First-principles data

* Y4PdGa3 [Imm2]: PBEsol volume 22.8 Å³ per atom
* CIN [Pmmn]: r2SCAN+D3(BJ) volume 26.5 Å³ per atom
* C2N2Te [Cmce]: rVV10 volume 21.8 Å³ per atom
* WGa12 [Im-3]: PBEsol volume 16.5 Å³ per atom
* TiCo4Cu [F-43m]: r2SCAN (remark: doubtful) volume 12.0 Å³ per atom
* VCoSb [F-43m], parallel spins: PBEsol volume 15.8 Å³ per atom
* ZnRhTe [F-43m], -1.2% equibiaxial strain in (110): PBEsol volume 18.7 Å³ per atom
* Cs2YBiS4 [P2/m]: HSE06 volume 29.8 Å³ per atom